## tetragonal Li2ZnOSe [P4/mmm], +2.4% uniaxial strain along [100]
MACE-MPA-0 (machine-learned potential) results
remark: without LO-TO splitting
ω_max(Γ): 504 cm^-1